{"formula": "shorted MIM capacitor with a wurtzite AlN(0001) dielectric and W(110) electrodes", "case": "8 cation planes thick, bcc W strained to fit the film, abrupt single-domain model, polarized from bottom to top, with one N vacancy in the layer of cation plane 3 from the bottom, one per 42 Å², neutral cell", "xc": "LDA on r²SCAN+rVV10 geometries", "remark": "not checked against measurements", "uncorrected vacancy formation energy referenced to N2 at 0 K [eV]": 5.81}